Simulation summary

Calculations on hexagonal Pt6AlSn5 (space group P-62m) with DFT-r2SCAN yield a shear modulus of 45 GPa and a Young's modulus of 124 GPa.

Calculations on monoclinic PbMgV2O8 (space group C2/m) with r²SCAN+U yield a shear modulus of 44 GPa and a Young's modulus of 111 GPa.

With DFT-r2SCAN, we obtain for tetragonal YCuOTe (space group P4/nmm) a shear modulus of 31 GPa and a Young's modulus of 83 GPa.

Calculations on tetragonal TaNi5Te2 (space group I4/mmm) with DFT-r2SCAN yield a shear modulus of 28 GPa and a Young's modulus of 67 GPa.

With DFT-r2SCAN, we obtain for KSc2Hf3B8O2 (space group P-3m1) a shear modulus of 120 GPa and a Young's modulus of 296 GPa.

Calculations on orthorhombic LaPtAl (space group Pnma) with DFT-r2SCAN yield a shear modulus of 29 GPa and a Young's modulus of 80 GPa.

With r²SCAN+rVV10, we obtain for AlRh2S4 (space group C2/m) a shear modulus of 66 GPa and a Young's modulus of 170 GPa.

Calculations on defect chalcopyrite ZnIn2Te4 with r²SCAN+rVV10 yield a shear modulus of 18 GPa and a Young's modulus of 45 GPa.

With DFT-r2SCAN, we obtain for rhombohedral CoSi4 (space group R-3m) a shear modulus of 33.9 GPa and a Young's modulus of 93.5 GPa.

With DFT-r2SCAN, we obtain for K2B3C13 (space group P6/mmm) a shear modulus of 64 GPa and a Young's modulus of 159 GPa.

Calculations on cubic Li4Ir7As6 (space group Im-3m) with DFT-r2SCAN yield a shear modulus of 95 GPa and a Young's modulus of 240 GPa.

With r²SCAN+rVV10, we obtain for orthorhombic BaMgTe2 (space group Pnma) a shear modulus of 16 GPa and a Young's modulus of 41 GPa.

Calculations on tetragonal VFeRuAl (space group P4/nmm) with DFT-r2SCAN yield a shear modulus of 149 GPa and a Young's modulus of 371 GPa.

With DFT-r2SCAN, we obtain for triclinic Co5Ni2Pt5 (space group P-1) a shear modulus of 97 GPa and a Young's modulus of 253 GPa.

Calculations on Re9Al8Si10 (space group I4mm) with DFT-r2SCAN yield a shear modulus of 172 GPa and a Young's modulus of 412 GPa.

With DFT-r2SCAN, we obtain for triclinic Gd3Y5O12 (space group P1) a shear modulus of 63 GPa and a Young's modulus of 165 GPa.

Calculations on orthorhombic TaW2Ga2B4 (space group Immm) with DFT-r2SCAN yield a shear modulus of 171 GPa and a Young's modulus of 423 GPa.

Calculations on rhombohedral Th2HfTe6 (space group R-3) with r²SCAN+D4 yield a shear modulus of 13 GPa and a Young's modulus of 32 GPa.

With DFT-r2SCAN, we obtain for tetragonal Hg3Zn3Se4S2 (space group I-42d) a shear modulus of 22 GPa and a Young's modulus of 58 GPa.

Calculations on hexagonal ScGe (space group P63/mmc) with DFT-r2SCAN yield a shear modulus of 48 GPa and a Young's modulus of 119 GPa.

Calculations on tetragonal TaPd6Al (space group P4/mmm) with DFT-r2SCAN yield a shear modulus of 93 GPa and a Young's modulus of 241 GPa.

Calculations on tetragonal Li11Hg4Sn4SbTe20 (space group I-4) with r²SCAN+rVV10 yield a shear modulus of 10 GPa and a Young's modulus of 27 GPa.

With DFT-r2SCAN, we obtain for tetragonal CsTb7Ni4Cu12Si14Sb2 (space group P4mm) a shear modulus of 57 GPa and a Young's modulus of 142 GPa.

Calculations on HfV3OF17 (space group Pc) with r²SCAN+U+rVV10 yield a shear modulus of 15 GPa and a Young's modulus of 37 GPa.

With r²SCAN+rVV10, we obtain for tetragonal BaSrTe2 (space group P4/mmm) a shear modulus of 20 GPa and a Young's modulus of 51 GPa.

Calculations on rhombohedral Sb7Te (space group R3m) with r²SCAN+rVV10 yield a shear modulus of 13 GPa and a Young's modulus of 35 GPa.

With DFT-r2SCAN, we obtain for monoclinic Na2MoTe4O12 (space group C2/c) a shear modulus of 19 GPa and a Young's modulus of 49 GPa.

With DFT-r2SCAN, we obtain for hexagonal CaFe3B2 (space group P6/mmm) a shear modulus of 97 GPa and a Young's modulus of 236 GPa.

Calculations on CsNb3O6 (space group P-62m) with r²SCAN+rVV10 yield a shear modulus of 40 GPa and a Young's modulus of 103 GPa.

With DFT-r2SCAN, we obtain for hexagonal Ti3C2As (space group P63/mmc) a shear modulus of 99 GPa and a Young's modulus of 256 GPa.

Calculations on trigonal Cs2Sc6GeTe8 (space group P-31m) with r²SCAN+rVV10 yield a shear modulus of 20 GPa and a Young's modulus of 51 GPa.

With r²SCAN+rVV10, we obtain for monoclinic KNbSe2 (space group Cm) a shear modulus of 33 GPa and a Young's modulus of 84 GPa.